First-principles data

* monoclinic ZrO2 (space group P2_1/c), interstitial F next to a Cl dopant on an O site, charge -1, spin 1/2, on the O site with 3 Zr at a mean 2.09 Å, about C1 symmetry, nucleus: Zr with 7 O at 2.04 to 2.35 Å and 1 Cl at 3.26 Å, 4.01 Å from the atom with the most spin: PBEsol on HSE06 geometries (remark: hardly checked against measurements for such a metal; the orbital term is left out, and may be large; the isotropic part lacks core polarization) ⁹¹Zr anisotropic hyperfine coupling constant b (A∥ = a + 2b) 1.36 MHz